| Formula | Space group | System | Method | Remark | Result |
|---|---|---|---|---|---|
| Ta3Ru5B2 | P4/mbm | (110) slab, slab: large | the study of adsorption in BEEF-vdW (on RPBE's structures) | - | BEEF-vdW uncertainty in the adsorption energy of CO 0.24 eV |
| CaCu2SiSe4 | Pmn21 | - | HSE06 hybrid DFT | - | calculated band gap 2.4 eV |
| Zr3N2 | R-3m | - | r2SCAN meta-GGA | - | calculated band gap 0.0 eV |
| Ba3GeO5 | I4/mcm | - | r²SCAN+rVV10 | - | net magnetic moment μ 0.0 μB per atom |
| CuBe2GaTe4 | I-42m | - | HSE06 hybrid DFT | - | calculated band gap 1.6 eV |
| GdYAl4 | F-43m | - | r2SCAN meta-GGA | - | net magnetic moment μ 1.3 μB per atom |
| PbZrO3 | Amm2 | - | r²SCAN0 | - | ΔEf -2.7 eV/atom |
| BaPt5Si2 | Immm | - | r2SCAN meta-GGA | - | ΔEf -0.8 eV/atom |
| Ta3GaC2 | P63/mmc | - | HSE06 hybrid DFT | - | calculated band gap 0.0 eV |
| NpPd5Al2 | I4/mmm | (001) slab | r2SCAN meta-GGA | - | hydrogen adsorption energy calculated with the r²SCAN functional -0.90 eV |
| MnGa3(NO2)4(NO3)16 | P1 | (101) slab | r²SCAN+rVV10 | perhaps lowered by a distortion | surface energy σ 0.3 J m⁻² |
| Zn2WO4 | C2/c | (010) slab | r²SCAN+U | - | E_vac − E_CBM (semilocal DFT) 4.27 eV; ionisation potential from a semi-local functional 5.74 eV |
| Y5Si4 | P41212 | (111) surface | r2SCAN meta-GGA | - | surface energy σ 1.3 J m⁻² |
| LaTa7O19 | P-6c2 | - | HSE06 hybrid DFT | - | calculated lowest direct bandgap 4.72 eV |
| Sm2RhGe3 | Fmmm | (102) slab | r2SCAN meta-GGA | - | electron work function 3.8 eV |
| ScHf5N6 | C2/m | - | r2SCAN meta-GGA | - | atomic volume 12 Å³ per atom |
| CoPdP | P4/nmm | - | r2SCAN meta-GGA | - | net magnetic moment μ 0.0 μB per atom |
| La2InBi4 | P-4m2 | - | r²SCAN+rVV10 | - | compression modulus 50 GPa |
| Ta6ReAu | Pm-3 | (210) slab | r²SCAN+rVV10 | - | electron work function 4.4 eV |
| Zn3Te2Se | Imm2 | - | r2SCAN meta-GGA | - | atomic volume 27 Å³ per atom |
| beta-ZnP2 | - | neutral vacant zinc site, Zn-rich | r2SCAN meta-GGA | - | ΔEf 2.6 eV |
| Pb7ZnSn8Te16 | Cm | - | HSEsol | - | density ρ 7.24 g/cm3; E_hull (compound itself excluded from the hull) 29 meV atom⁻¹ |
| GdHg2Sn | Fm-3m | - | r2SCAN meta-GGA | - | ΔEf -0.3 eV/atom |
| Mg2ScO3 | Immm | - | r2SCAN meta-GGA | - | ΔEf -2.9 eV/atom |